Simulation summary

With ωB97M-V/SMD//B3LYP-D4, we obtain for aqueous-phase scission of the silicon–oxygen bond in Si(OSiH$_3$)(OH)$_2$-OH (a molecular model for SiO$_2$) by HF (extra explicit waters: 3, etchant: 1 M, mechanism: associative) (remark: this method missed its lab check) a reactant complex (RC) electronic energy relative to infinitely separated reactants of -36.1 kJ/mol, an electronic energy of the first transition state (Si–F bond formation with 2 hydrogen transfers) with respect to the isolated reactants of -10.8 kJ/mol, an E$_{el}$(INT1, adduct) − E$_{el}$(separated reactants) of -34.9 kJ/mol, an E$_{el}$(TS2, H transfer) − E$_{el}$(separated reactants) of -11.5 kJ/mol, an E$_{elec}$ rel. to isolated reactants (2nd intermediate, adduct) of -47.0 kJ/mol and an electronic energy of the third intermediate (an adduct) with respect to the isolated reactants of -46.7 kJ/mol.
Calculations on the aqueous cleavage of the Si-Si bond of Si(OH)3-SiH3 (a cluster model of silicon) by OH⁻ (6 further explicit waters, etchant at 1 mol/L, associative path) with ωB97M-V/SMD//B3LYP-D4 (remark: this method missed its lab check) yield a reactant complex (RC) electronic energy relative to infinitely separated reactants of -89.1 kJ/mol, an electronic energy of TS1 (Si–O bond formation and H transfer) relative to the separated reactants of -41.2 kJ/mol, an E$_{el}$(INT1, adduct) − E$_{el}$(separated reactants) of -67.5 kJ/mol, a ΔE$_{el}$(TS2, Si–Si cleavage) vs. separated reactants of -57.6 kJ/mol, an electronic energy ΔE of intermediate 2 (after bond scission, with a new group bound to the centre) referenced to the free reactants of -93.7 kJ/mol and a ΔE(TS3, H transfer) relative to isolated reactants of -73.3 kJ/mol.
Calculations on water-mediated Ge–F bond cleavage in aqueous [GeF$_4$–F]⁻ (pure water, 3 explicit water molecules added, via the associative pathway) with ωB97M-V/SMD//B3LYP-D4 (remark: this method missed its lab check) yield a reactant complex (RC) electronic energy relative to infinitely separated reactants of -25.6 kJ/mol, an electronic energy of the Ge–O bond-forming first transition state with respect to the separated reactants of -17.2 kJ/mol, an E$_{el}$(INT1, adduct) − E$_{el}$(separated reactants) of -78.5 kJ/mol, an E$_{el}$(TS2, H transfer) − E$_{el}$(separated reactants) of -65.3 kJ/mol, an E$_{elec}$ rel. to isolated reactants (2nd intermediate, adduct) of -64.0 kJ/mol and an electronic energy of TS3 (Ge–F bond cleavage and H transfer) relative to separated reactants of -13.8 kJ/mol.
With ωB97M-V/SMD//B3LYP-D4, we obtain for aqueous-phase Si–N bond breaking by HF in silicon nitride modeled by the Si(NH$_2$)$_2$F-NHSiH$_3$ cluster (extra explicit waters: 6, etchant: 1 M, mechanism: associative) (remark: this method missed its lab check) a reactant complex (RC) electronic energy relative to infinitely separated reactants of -60.4 kJ/mol, an electronic energy of the Si–F bond-forming first transition state with respect to the separated reactants of -48.8 kJ/mol, an E$_{el}$(INT1, adduct) − E$_{el}$(separated reactants) of -122.4 kJ/mol, a ΔE‡_elec (separated reactants → TS2, Si–O bond formation) of -71.4 kJ/mol, an E$_{elec}$ rel. to isolated reactants (2nd intermediate, adduct) of -86.8 kJ/mol and a ΔE(TS3, H transfer) relative to isolated reactants of -82.3 kJ/mol.
With ωB97M-V/SMD//B3LYP-D4, we obtain for aqueous-phase scission of the germanium–silicon bond in Ge(SiH$_3$)$_2$F-SiH$_3$ (a molecular model for SiGe) by HF (extra explicit waters: 3, etchant: 1 M, mechanism: associative) (remark: this method missed its lab check) a reactant complex (RC) electronic energy relative to infinitely separated reactants of -32.6 kJ/mol, an electronic energy of TS1 (Ge–F bond formation and H transfer) relative to the separated reactants of -19.6 kJ/mol, a relative electronic energy of the adduct intermediate (separated reactants set to zero) of -20.5 kJ/mol, an electronic energy ΔE$_{el}$ of the second TS (H transfer with rupture of the Ge–Si bond) referenced to the infinitely separated reactants of 111.9 kJ/mol and a relative electronic energy of the product complex (separated reactants set to zero) of -50.8 kJ/mol.
Calculations on Si–O bond cleavage in Si(OSiH$_3$)(OH)F-OSiH$_3$ (a cluster model of SiO$_2$) by F⁻ in aqueous solution (extra explicit waters: 3, etchant: 1 M, mechanism: associative) with ωB97M-V/SMD//B3LYP-D4 (remark: this method missed its lab check) yield a reactant complex (RC) electronic energy relative to infinitely separated reactants of -56.5 kJ/mol, an electronic energy of the Si–F bond-forming first transition state with respect to the separated reactants of -57.1 kJ/mol, a relative electronic energy of the adduct intermediate (separated reactants set to zero) of -78.7 kJ/mol, a relative electronic energy of TS2 (Si-O scission, separated reactants as zero) of -9.2 kJ/mol and a relative electronic energy of the product complex (separated reactants set to zero) of -73.3 kJ/mol.
With ωB97M-V/SMD//B3LYP-D4, we obtain for the aqueous cleavage of the Ge-H bond of GeH(GeH3)2-H (a cluster model of germanium) by HF2⁻ with NH4⁺ (extra explicit H2O: 3, etchant: 1 mol/L, preassociated, pathway: direct, no adduct) (remark: this method missed its lab check) a reactant complex (RC) electronic energy relative to infinitely separated reactants of -32.2 kJ/mol, an electronic energy of the transition state relative to the separated reactants (2 Ge-F bonds form, Ge-H breaks and H transfer) of 82.7 kJ/mol and a relative electronic energy of the product complex (separated reactants set to zero) of -16.3 kJ/mol.
With ωB97M-V/SMD//B3LYP-D4, we obtain for the aqueous oxidation of the Si-B bond of SiH2(OH)-BH3⁻ (a cluster model of boron-doped silicon) by HO2⁻ (one-step oxidation, [etchant] = 1 M, 3 extra explicit H2O) (remark: this method missed its lab check; continuum solvation is poor at so high a charge) a reactant complex (RC) electronic energy relative to infinitely separated reactants of -41.4 kJ/mol, an electronic energy of the transition state relative to the separated reactants (Si-O forms, B-O forms, Si-B breaks, O-O breaks and H transfer) of 32.0 kJ/mol and a relative electronic energy of the product complex (separated reactants set to zero) of -536.8 kJ/mol.
Calculations on aqueous-phase scission of the titanium–oxygen bond in Ti(OH)$_3$-OTi(OH)$_3$ (a molecular model for TiO$_2$) by H$_3$PO$_4$ (3 extra explicit H2O, [etchant] = 1 M, incoming ligand coordinates to the metal first) with ωB97M-V/SMD//B3LYP-D4 (remark: this method missed its lab check; includes the metal's uptake of water; the metal may hold too few waters; forms with a further bridge, which can be much lower, were left out) yield a reactant complex (RC) electronic energy relative to infinitely separated reactants of -74.9 kJ/mol, an electronic energy of the Ti–O bond-forming first transition state with respect to the separated reactants of -64.4 kJ/mol, a relative electronic energy of IM1 with the bond uncleaved and a new non-water group on the metal center (separated reactants as zero) of -113.0 kJ/mol, a ΔE‡_elec (separated reactants → TS2, Ti–O bond formation) of -105.3 kJ/mol, an IM2 electronic energy vs. isolated reactants (non-water ligand added to metal, target bond unbroken) of -130.8 kJ/mol and a ΔE(TS3, H transfer) relative to isolated reactants of -69.4 kJ/mol.
Calculations on Ge-Ge scission by OH⁻(aq) (Ge model cluster: Ge(GeH$_3$)$_3$-GeH$_3$) (3 extra explicit H2O, [etchant] = 1 M, direct route, no adduct) with ωB97M-V/SMD//B3LYP-D4 (remark: this method missed its lab check) yield a reactant complex (RC) electronic energy relative to infinitely separated reactants of -29.1 kJ/mol, an electronic energy of the first transition state relative to the separated reactants (Ge-O forms, Ge-Ge breaks and H transfer) of 33.8 kJ/mol, a ΔE$_{elec}$ of the intermediate (bond ruptured, new substituent on the central atom) relative to infinitely separated reactants of 28.2 kJ/mol, an E$_{el}$(TS2, H transfer) − E$_{el}$(separated reactants) of 69.3 kJ/mol and a relative electronic energy of the product complex (separated reactants set to zero) of 0.3 kJ/mol.
With ωB97M-V/SMD//B3LYP-D4, we obtain for the aqueous cleavage of the Ge-Sn bond of Ge(OH)3-SnH3 (a cluster model of GeSn) by HF2⁻ (3 further explicit waters, etchant at 1 mol/L, associative path) (remark: this method missed its lab check) a reactant complex (RC) electronic energy relative to infinitely separated reactants of -50.0 kJ/mol, an electronic energy of the Ge–F bond-forming first transition state with respect to the separated reactants of -22.5 kJ/mol, an E$_{el}$(INT1, adduct) − E$_{el}$(separated reactants) of -31.6 kJ/mol, a relative electronic energy of TS2 (Ge-Sn scission, separated reactants as zero) of 43.0 kJ/mol, an electronic energy ΔE of intermediate 2 (after bond scission, with a new group bound to the centre) referenced to the free reactants of 32.0 kJ/mol and an electronic energy of the third transition state relative to the separated reactants (Ge-F forms and H transfer) of 43.7 kJ/mol.
Calculations on the aqueous cleavage of the Si-O bond of Si(OH)-O at a corner of the cage Si4O6, whose other corners bear H (a cluster model of SiO2) by acid hydrolysis with H3O⁺ (3 further explicit waters, etchant at 1 mol/L, associative path) with ωB97M-V/SMD//B3LYP-D4 (remark: this method missed its lab check; probably too high, as the hydronium must stay beside the bond) yield a reactant complex (RC) electronic energy relative to infinitely separated reactants of -36.1 kJ/mol, an electronic energy of the Si–O bond-forming first transition state with respect to the separated reactants of -3.8 kJ/mol, a relative electronic energy of the adduct intermediate (separated reactants set to zero) of -9.6 kJ/mol, an electronic energy of TS2 (Si–O bond cleavage and 2 H transfers) relative to separated reactants of 7.3 kJ/mol and a relative electronic energy of the product complex (separated reactants set to zero) of -84.9 kJ/mol.